According to r2SCAN+U, the calcium cobalt niobium oxide Ca$_{2}$CoNbO$_{6}$ (No. 14) has an E$_{form}$ of -2.8 eV/atom.

According to RPBE, the (10-10) surface of Yb3Ge5 (P-62m) has a RPBE E$_{ads}$(N$_{2}$, molecular) of -0.20 eV.

At the DFT (r2SCAN) level, the Sm-Y-Fe compound SmYFe$_{6}$ (No. 160) shows a shear elastic modulus of 39 GPa and an elastic modulus of 103 GPa.

At the hybrid DFT (HSE06) level, NaTe (Pbcn) shows a calculated energy band gap of 1.0 eV.

According to r2SCAN+rVV10, the copper vanadium telluride CuV$_{2}$Te$_{4}$ (No. 6) has a cell volume per atom of 25 Å3/atom.

According to DFT (r2SCAN), a (100) slab of Cd$_{3}$Zn$_{2}$TeSe$_{4}$ (No. 44) has a VBM depth below vacuum of 5.9 eV.

According to r2SCANh, YIn$_{7}$Si$_{8}$O$_{28}$ (No. 5) has a calculated E$_{g}$ (with SOC) of 4.75 eV, a density of 4.92 g/cm3 and a formation energy ΔE$_{cp}$ relative to the most competing phases of 2 meV atom⁻¹.

According to the study of adsorption in HSE06+D4 (starting from r2SCAN+rVV10's structures), the (110) surface of Ga2SnTe (I-42d) has an E$_{ads}$(O) from HSE06+D4 of 0.29 eV, an E$_{ads}$(S) from HSE06+D4 of -0.70 eV and a HSE06+D4 adsorption energy difference (O minus S) of 0.99 eV.

According to G0W0 with spin-orbit coupling, ullmannite-type BiIrS has a calculated energy band gap of 1.1 eV.

According to r2SCAN+rVV10, K2AgBiCl6 (Fm-3m) has a magnetic moment of 0.0 Bohr magnetons per atom.

At the DFT (r2SCAN) level, ZnAlON (No. 156) shows a shear elastic modulus of 86 GPa and an elastic modulus of 222 GPa.

At the DFT (r2SCAN) level, Si$_{64}$C (No. 35) (non-spin-polarized) shows an E$_{form}$ of 0.1 eV/atom.

At the r2SCAN+rVV10 level, Cs$_{2}$BaP$_{2}$O$_{6}$ (No. 166) shows a bulk modulus B of 61 GPa.

At the r2SCAN, averaged at 300 K, over all directions level, the cadmium zinc tin telluride Cd$_{3}$Zn$_{8}$SnTe$_{12}$ (No. 1) shows an average hole effective mass of 0.59 m_e.

According to DFT (r2SCAN), the (0001) surface of hcp Dy (P63/mmc) has a vacuum work function of 3.3 eV. In the lab, Dy (P63/mmc) shows a work function of 3.1 eV.

According to DFT (r2SCAN), the zirconium titanium nitride ZrTi$_{4}$N$_{2}$ (No. 166) (remark: the magnetic order is undecided) has a magnetic moment of 0.0 Bohr magnetons per atom.

According to r2SCAN+rVV10, a (11-21) slab of 8H-zinc sulfide has a γ$_{surf}$ of 0.8 J/m2.

According to DFT (r2SCAN), Tl2Nb3Se6 (P-62m) has a bulk modulus B of 55 GPa.

According to DFT (r2SCAN), the (11-1) surface of La2NpO6 (C2/m) has a γ$_{surf}$ of 0.6 J/m2.

According to r2SCAN+rVV10, Cu$_{16}$Hg$_{7}$RhSi$_{8}$Te$_{24}$S$_{8}$ (No. 8) has a density of 6.31 g/cm3, a formation energy ΔE$_{cp}$ relative to the most competing phases of 75 meV atom⁻¹, a cohesive energy (E$_{coh}$) of 3.32 eV/atom and a N(E$_{F}$) of 0.00 per eV per atom.

At the r2SCAN+rVV10 level, the thallium neodymium sulfide TlNdS$_{2}$ (No. 166) (remark: 4f moments left out) shows a magnetic moment of 0.0 Bohr magnetons per atom.

According to r2SCAN+rVV10, orthorhombic zinc tin nitride (No. 33) has a magnetic moment of 0.0 Bohr magnetons per atom.

According to DFT (r2SCAN), the (201) surface of Y4BSe3 (Cmmm) has a γ$_{surf}$ of 0.7 J/m2.

At the HSEsol level, the calcium lead mercury bromide Ca$_{5}$Pb$_{2}$HgBr$_{16}$ (No. 8) shows a calculated E$_{g}$^dir of 3.23 eV, a density of 4.19 g/cm3 and a formation energy ΔE$_{cp}$ relative to the most competing phases of 18 meV atom⁻¹.